Simulation summary

PbLi₂O₂ (No. 2) | r²SCAN | mean Bader basin volume (Li) 3.2 Å³ | mean Bader basin volume (Pb) 27.0 Å³ | mean Bader basin volume (O) 17.3 Å³
Pd₄YGe₂ (No. 136) | r²SCAN | electrons per atom (filled shells, Y 4d) 2.0 | band centre from the Fermi level (filled shells, Y 4d) -2.73 eV | electrons per atom (filled shells, Pd 4d) 9.3 | band centre from the Fermi level (filled shells, Pd 4d) -3.38 eV | electrons per atom (filled shells, Ge 4s) 1.4 | band centre from the Fermi level (filled shells, Ge 4s) -9.46 eV
Ga₇Ag₄Cu (No. 164) | r²SCAN | states at the Fermi level 0.27 per eV per atom
Ga₂Ni₄ZrY (No. 187) | r²SCAN | formation energy -0.57 eV per atom